Simulation summary

ScTi2B6 (P6/mmm), (11-21) surface
functional: r²SCAN
surface energy σ: 2.99 J/m^2

TiTa4N6 (P6322), (11-22) surface
functional: PBEsol
surface energy σ: 2.51 J/m^2